Computed values

With DFT (r2SCAN), we obtain for BaAl$_5$ [P6/mmm] a spectral width of the hyperbolic regime of 0.00 eV and an interband ε$_2$ averaged over 800–2500 nm of 47.
Calculations on Au$_2$ZnBi [P2$_1$/m] with DFT (r2SCAN) yield a spectral width of the hyperbolic regime of 0.00 eV and an interband ε$_2$ averaged over 800–2500 nm of 51.